Calculated properties

HSE06@PBE predicts that the ordered Mg0.5Cd0.5Te(11-20) surface in P3m1 (9.2 Å film) has an IP of 6.09 eV.